compound & system & functional & remark & IR intensity gained per cell (single-line equivalent at equal height) [km/mol] \\
\hline
Q³ α-cristobalite SiO2(101) surface (4.9 SiOH nm⁻²) & gain peak (mostly the umbrella of CH3 bonded to C) in the infrared difference spectrum (after less before, reacting groups only, field normal to the surface, 20 cm-1 line width) of the step O-SiMe3* + SiH2(NEt2)2 → O-SiH2(NEt2)* + SiMe3(NEt2) (earlier: SiMe3(NMe2) binds at O-H and loses NMe2 as HNMe2), cell covering 1.6 square nanometres & r2SCAN+rVV10 & not checked against measurements; the product may have lower forms & 21 \\